{"compound": "amorphous GaZnO_x (Ga/Zn = 1/1)", "system": "O atom (bonded to 2 Ga at 1.82 to 1.83 Å), defect-free, quenched sample 8", "method": "HSE06 on r²SCAN geometries", "remark": "such values missed their lab check; a learned potential made the glass; the sign means little, as η is near 1", "C_Q(¹⁷O) [MHz]": -5.06}
{"compound": "non-crystalline In–Ga–Zn oxide with [In]:[Ga]:[Zn] = 2:3:1", "system": "O atom (bonded to 3 In and 1 Zn at 1.98 to 2.33 Å), defect-free, quenched sample 8", "method": "r2SCAN meta-GGA", "remark": "such values missed their lab check; a learned potential made the glass", "C_Q(¹⁷O) [MHz]": 3.09, "quadrupolar asymmetry parameter ηQ": 0.89}
{"compound": "amorphous Ga-Zn oxide (Ga:Zn = 2:1)", "system": "O atom (bonded to 1 Ga and 3 Zn; 2.87 Å from the defect) at interstitial H (charge -1; as H on metal; nearest metals Ga at 1.6 Å, Zn at 1.8 Å, Ga at 2.9 Å, Ga at 3.2 Å and Zn at 3.2 Å)", "method": "HSE06 on r²SCAN geometries", "remark": "such values missed their lab check; a learned potential made the glass; usually not the lowest form at this charge", "C_Q(¹⁷O) [MHz]": 3.49}
{"compound": "amorphous InGaO_x (In/Ga = 2/1)", "system": "O atom (bonded to 2 In and 1 Ga at 1.88 to 2.15 Å), defect-free, quenched sample 6", "method": "r2SCAN meta-GGA", "remark": "such values missed their lab check; a learned potential made the glass", "C_Q(¹⁷O) [MHz]": 3.26, "quadrupolar asymmetry parameter ηQ": 0.28}
{"compound": "amorphous InGaO_x (In/Ga = 1/5)", "system": "O atom (bonded to 2 Ga; to 3 Ga without the defect; 2.95 Å from the defect) at an O vacancy (charge 0; the missing O was bonded to 1 In and 2 Ga; nearest metals Ga at 1.4 Å, In at 1.7 Å, Ga at 2.6 Å, Ga at 3.5 Å and Ga at 3.5 Å)", "method": "r2SCAN meta-GGA", "remark": "such values missed their lab check; a learned potential made the glass; includes a lasting rearrangement of the glass", "C_Q(¹⁷O) [MHz]": -6.21, "quadrupolar asymmetry parameter ηQ": 0.45}
{"compound": "amorphous In-Ga oxide (In:Ga = 1:1)", "system": "O atom (bonded to 2 In and 1 Ga at 1.83 to 2.14 Å), defect-free, quenched sample 7", "method": "r2SCAN meta-GGA", "remark": "such values missed their lab check; a learned potential made the glass", "C_Q(¹⁷O) [MHz]": 4.25, "quadrupolar asymmetry parameter ηQ": 0.59}
{"compound": "non-crystalline In–Ga–Zn oxide with [In]:[Ga]:[Zn] = 1:4:1", "system": "O atom (bonded to 1 In, 1 Ga and 1 Zn at 1.83 to 2.08 Å), defect-free, quenched sample 8", "method": "r2SCAN meta-GGA", "remark": "such values missed their lab check; a learned potential made the glass", "C_Q(¹⁷O) [MHz]": 5.65, "quadrupolar asymmetry parameter ηQ": 0.25}
{"compound": "amorphous InZnO_x (In/Zn = 2/1)", "system": "O atom (bonded to 3 In and 1 Zn at 2.09 to 2.21 Å), defect-free, quenched sample 5", "method": "HSE06 on r²SCAN geometries", "remark": "such values missed their lab check; a learned potential made the glass", "C_Q(¹⁷O) [MHz]": 2.66}
{"compound": "amorphous Ga2O3", "system": "O atom (bonded to 3 Ga; 2.65 Å from the defect) at an O vacancy with one H 3.0 Å away (charge -1; as H on metal; the missing O was bonded to 3 Ga; the metals nearest to the vacant site are Ga at 1.0 Å, Ga at 1.8 Å, Ga at 2.5 Å, Ga at 3.0 Å and Ga at 3.2 Å)", "method": "LAK on r²SCAN geometries", "remark": "such values missed their lab check; a learned potential made the glass; metals trap two of the electrons; includes a lasting rearrangement of the glass", "C_Q(¹⁷O) [MHz]": 3.48}
{"compound": "amorphous GaZnO_x (Ga/Zn = 5/1)", "system": "O atom (bonded to 2 Ga and 1 Zn; to 3 Ga without the defect; 3.48 Å from the defect) at an O vacancy (charge 0; the missing O was bonded to 3 Ga and 1 Zn; nearest metals Ga at 1.4 Å, Ga at 1.8 Å, Zn at 2.6 Å, Ga at 2.8 Å and Ga at 3.5 Å)", "method": "r2SCAN meta-GGA", "remark": "such values missed their lab check; a learned potential made the glass; includes a lasting rearrangement of the glass", "C_Q(¹⁷O) [MHz]": 5.02, "quadrupolar asymmetry parameter ηQ": 0.32}
{"compound": "non-crystalline In–Ga–Zn oxide with [In]:[Ga]:[Zn] = 1:2:1", "system": "O atom (bonded to 1 In, 1 Ga and 2 Zn; to 1 Ga and 2 Zn without the defect; 3.08 Å from the defect) at an O vacancy (charge 0; the missing O was bonded to 1 In, 1 Ga and 1 Zn; nearest metals In at 1.3 Å, Ga at 1.7 Å, Zn at 3.2 Å, In at 3.4 Å and Zn at 3.5 Å)", "method": "LAK on r²SCAN geometries", "remark": "such values missed their lab check; a learned potential made the glass; includes a lasting rearrangement of the glass; the sign means little, as η is near 1", "C_Q(¹⁷O) [MHz]": -4.02}
{"compound": "amorphous InZnO_x (In/Zn = 5/1)", "system": "O atom (bonded to 3 In and 1 Zn at 1.93 to 2.31 Å), defect-free, quenched sample 7", "method": "HSE06 on r²SCAN geometries", "remark": "such values missed their lab check; a learned potential made the glass", "C_Q(¹⁷O) [MHz]": 1.32}
{"compound": "amorphous In-Ga-Zn oxide (In:Ga:Zn = 2:1:3)", "system": "O atom (bonded to 1 In and 2 Zn; 3.87 Å from the defect) at an O vacancy holding one H (charge +1; as H on metal; the missing O was bonded to 3 In; nearest metals In at 2.1 Å, In at 2.2 Å, In at 2.6 Å, Ga at 2.7 Å and Ga at 3.2 Å)", "method": "HSE06 on r²SCAN geometries", "remark": "such values missed their lab check; a learned potential made the glass", "C_Q(¹⁷O) [MHz]": 3.98}
{"compound": "amorphous GaZnO_x (Ga/Zn = 1/2)", "system": "O atom (bonded to 2 Ga and 2 Zn; 3.63 Å from the defect) at an O vacancy holding two H (charge +2; as one H on metal and a hydroxyl; the missing O was bonded to 1 Ga and 3 Zn; nearest metals Ga at 1.7 Å, Zn at 2.1 Å, Zn at 2.3 Å, Zn at 2.9 Å and Ga at 3.4 Å)", "method": "LAK on r²SCAN geometries", "remark": "such values missed their lab check; a learned potential made the glass", "C_Q(¹⁷O) [MHz]": -2.23}
{"compound": "amorphous InZnO_x (In/Zn = 1/5)", "system": "O atom (bonded to 1 In and 3 Zn; 3.66 Å from the defect) at an O vacancy with one H 3.5 Å away (charge -1; as H on metal; the missing O was bonded to 1 In and 3 Zn; the metals nearest to the vacant site are In at 1.6 Å, Zn at 1.9 Å, Zn at 2.6 Å, Zn at 2.6 Å and Zn at 3.0 Å)", "method": "HSE06 on r²SCAN geometries", "remark": "such values missed their lab check; a learned potential made the glass; metals trap two of the electrons, and in HSE06 such forms are almost never as stable as charge +1; includes a lasting rearrangement of the glass", "C_Q(¹⁷O) [MHz]": 3.32}
{"compound": "non-crystalline In–Ga–Zn oxide with [In]:[Ga]:[Zn] = 3:1:1", "system": "O atom (bonded to 1 In and 2 Ga; 2.70 Å from the defect) at an O vacancy with one H 3.9 Å away (charge -1; as H on metal; the missing O was bonded to 2 In and 1 Zn; the metals nearest to the vacant site are Ga at 1.1 Å, Zn at 1.8 Å, Zn at 2.0 Å, In at 3.3 Å and Zn at 3.4 Å)", "method": "r2SCAN meta-GGA", "remark": "such values missed their lab check; a learned potential made the glass; it may ionize in a larger cell; metals trap two of the electrons, and in HSE06 such forms are almost never as stable as charge +1", "C_Q(¹⁷O) [MHz]": 5.94, "quadrupolar asymmetry parameter ηQ": 0.31}
{"compound": "non-crystalline In–Ga–Zn oxide with [In]:[Ga]:[Zn] = 1:3:6", "system": "O atom (bonded to 1 In, 1 Ga and 1 Zn at 1.82 to 2.03 Å), defect-free, quenched sample 7", "method": "HSE06 on r²SCAN geometries", "remark": "such values missed their lab check; a learned potential made the glass", "C_Q(¹⁷O) [MHz]": 4.85}
{"compound": "non-crystalline In–Ga–Zn oxide with [In]:[Ga]:[Zn] = 4:1:1", "system": "O atom (bonded to 1 In, 1 Ga and 2 Zn at 1.94 to 2.11 Å), defect-free, quenched sample 6", "method": "HSE06 on r²SCAN geometries", "remark": "such values missed their lab check; a learned potential made the glass; the sign means little, as η is near 1", "C_Q(¹⁷O) [MHz]": 1.60}
{"compound": "amorphous In-Zn oxide (In:Zn = 1:2)", "system": "O atom (bonded to 2 In and 2 Zn; 3.89 Å from the defect) at an O vacancy holding one H (charge +1; as H on metal; the missing O was bonded to 1 In and 3 Zn; nearest metals Zn at 1.7 Å, In at 1.9 Å, Zn at 2.2 Å, Zn at 2.7 Å and In at 3.3 Å)", "method": "r2SCAN meta-GGA", "remark": "such values missed their lab check; a learned potential made the glass", "C_Q(¹⁷O) [MHz]": -3.28, "quadrupolar asymmetry parameter ηQ": 0.40}
{"compound": "amorphous InGaZnO4", "system": "O atom (bonded to 4 In; 3.67 Å from the defect) at an O vacancy with one H 4.1 Å away (charge -1; as H on metal; the missing O was bonded to 2 Ga and 1 Zn; the metals nearest to the vacant site are In at 2.0 Å, In at 2.1 Å, In at 2.4 Å, Ga at 2.8 Å and Ga at 3.5 Å)", "method": "HSE06 on r²SCAN geometries", "remark": "such values missed their lab check; a learned potential made the glass; it may ionize in a larger cell; metals trap two of the electrons, and in HSE06 such forms are almost never as stable as charge +1", "C_Q(¹⁷O) [MHz]": -1.19}
{"compound": "non-crystalline In–Ga–Zn oxide with [In]:[Ga]:[Zn] = 3:2:1", "system": "O atom (bonded to 2 In and 2 Ga at 1.84 to 2.51 Å), defect-free, quenched sample 4", "method": "r2SCAN meta-GGA", "remark": "such values missed their lab check; a learned potential made the glass; the sign means little, as η is near 1", "C_Q(¹⁷O) [MHz]": -3.24, "quadrupolar asymmetry parameter ηQ": 0.95}
{"compound": "non-crystalline In–Ga–Zn oxide with [In]:[Ga]:[Zn] = 2:1:2", "system": "O atom (bonded to 1 Ga and 2 Zn; 3.16 Å from the defect) at an O vacancy holding one H (charge +1; as H on metal; the missing O was bonded to 2 In and 1 Zn; nearest metals In at 2.0 Å, Zn at 2.1 Å, In at 2.1 Å, Zn at 2.9 Å and Ga at 3.6 Å)", "method": "HSE06 on r²SCAN geometries", "remark": "such values missed their lab check; a learned potential made the glass", "C_Q(¹⁷O) [MHz]": 4.42}
{"compound": "amorphous InGaO_x (In/Ga = 3/1)", "system": "O atom (bonded to 3 In; 3.90 Å from the defect) at interstitial H (charge -1; as a hydroxyl; nearest metals Ga at 2.3 Å, In at 2.7 Å, In at 2.8 Å, In at 2.9 Å and In at 3.1 Å)", "method": "LAK on r²SCAN geometries", "remark": "such values missed their lab check; a learned potential made the glass; metals trap two of the electrons, and in HSE06 such forms are almost never as stable as charge +1; includes a lasting rearrangement of the glass", "C_Q(¹⁷O) [MHz]": -3.14}
{"compound": "non-crystalline In–Ga–Zn oxide with [In]:[Ga]:[Zn] = 1:1:2", "system": "O atom (bonded to 2 Ga and 1 Zn at 1.84 to 1.95 Å), defect-free, quenched sample 7", "method": "r2SCAN meta-GGA", "remark": "such values missed their lab check; a learned potential made the glass", "C_Q(¹⁷O) [MHz]": 4.67, "quadrupolar asymmetry parameter ηQ": 0.42}
{"compound": "amorphous InGaO_x (In/Ga = 1/2)", "system": "O atom (bonded to 3 Ga; 3.62 Å from the defect) at an O vacancy holding one H (charge -1; as H on metal; the missing O was bonded to 1 In and 2 Ga; nearest metals Ga at 1.8 Å, In at 2.1 Å, Ga at 2.4 Å, In at 3.0 Å and Ga at 3.6 Å)", "method": "r2SCAN meta-GGA", "remark": "such values missed their lab check; a learned potential made the glass; it may ionize in a larger cell; metals trap two of the electrons, and in HSE06 such forms are almost never as stable as charge +1", "C_Q(¹⁷O) [MHz]": 6.10, "quadrupolar asymmetry parameter ηQ": 0.22}